First-principles data

Calculations on Na4Pa3NbN8 (R-3m) with DFT-r2SCAN yield a bandgap (r2SCAN, SOC not included) of 1.71 eV. With DFT-r2SCAN, we obtain for BaUO2(PO4)F (P21/c) a bandgap (r2SCAN, SOC not included) of 2.53 eV.